Computed values

crystal	method	remark	ΔE_sub of Pb relative to the most stable Pb state there [eV]	E(Pb_Rh + V_Rh pair) − E(most stable Pb state there) [eV]
volume diffusion of lead in rhodium	r²SCAN	this method missed its lab check	0.00	1.30